First-principles data

Within r2SCAN-L, CaMoB$_{4}$ [P6/mmm, #191] is found to have a density of states within about 0.2 eV of the Fermi energy of 0.211 states/eV per atom. Within r2SCAN+SOC, Sr$_{2}$CuZn [R3m, #160] is found to have a density of states within about 0.2 eV of the Fermi energy of 0.664 states/eV per atom and a Fermi-surface average of v$_{F}$ of 5.221 10⁵ m/s.